According to HSE06+D3, TlCu$_2$O$_2$ (Imma) has a calculated minimum direct energy gap of 2.15 eV and a mass density of 8.33 g/cm^3.
According to r2SCAN+U+rVV10, FeNbCl$_6$ (C2) has an atomic volume of 24.6 Å³/atom.